MACE-MPA-0 (machine-learned potential) predicts that Pt2Ni3B2 (C2/m) has a shear modulus (Hill average) of 62.47 GPa, a Young's modulus (Hill average) of 171.6 GPa, a Poisson's ratio (Hill average) of 0.373, a longitudinal speed of sound in a polycrystal of 4.875 km/s, a transverse speed of sound in a polycrystal of 2.191 km/s and an elastic Debye temperature of 333.7 K.
GAM predicts that tetragonal Sc-Cu compound Sc3Cu4 (I4/mmm, tetragonal) has a density of states within about 0.2 eV of the Fermi level of 0.837 states/eV per atom, a spin polarisation near the Fermi level of 14.15 % and a largest spin moment on one atom of 0.139 μB.